DFT results

According to DFT-HSE06, a fluorine–niobium defect pair (F_i–Nb_Zr) in monoclinic zirconium dioxide (charge +1, spin 1/2, about C1 symmetry, nucleus: Zr with 7 O at 2.07 to 2.26 Å, 2.2 Å from the atom with the most spin) (remark: a lower, rearranged state exists; the isotropic part is numerically unsure by about 3 MHz; the isotropic part lacks core polarization) has a ⁹¹Zr Fermi contact term A_iso of 9.20 MHz. At the rev-vdW-DF2//r2SCAN+rVV10 level, the reaction O-TaCl4* + H2 → O-TaHCl3* + HCl (co-reactant's ligand exchange; following O-H* + TaCl5 → O-TaCl4* + HCl; the grafted Ta is bonded to one O and one OH of the surface) on (101) face of α-cristobalite (SiO2) bearing 4.9 single silanols (≡Si–OH) per square nanometre (1.63 nm² cell) (remark: r2SCAN+rVV10 missed its lab check on barriers) shows a barrier height ΔE‡ referenced to the adsorbed reactant state of 1.36 eV, a TS energy relative to isolated reactants of 1.27 eV, an E(TS) − E(adsorbed products) of 0.10 eV and an overall E_a (max. rise from any state to a later state, incl. desorption) of 1.51 eV.